Simulation summary

Q: What does DFT (r2SCAN) give for AlInCdSe$_3$Te in P1 (+1.2% [100] uniaxial strain)?
A: The energy relative to the unstrained cell is 0.368 meV/atom and the uniaxial stress, positive in tension is 0.340 GPa.

Q: What does HSE06+BSE give for SrSiF6 in R-3?
A: The binding energy of the lowest direct exciton is 2.151 eV and the refractive index at 589 nm with excitons is 1.388.

Task: estimate the r2SCAN+D3(BJ)-ATM result for Li2AcBSe2S2 in Fmm2.
Answer: hole mass (harmonic mean over directions) 0.726 m_e, highest zone-centre vibration of the computed cell 643.1 cm⁻¹ and energy of mixing from Li2AcBS4 and Li2AcBSe4 in the I-42m structure 1.255 meV/atom

Q: What does MACE-MPA-0 (machine-learned potential) give for NiWO4 in P2/c (+1.5% biaxial strain in the (010) plane, other dimensions held) (remark: not the ground state)?
A: The energy relative to the unstrained cell is 5.345 meV/atom and the mean in-plane stress, positive in tension is 4.886 GPa.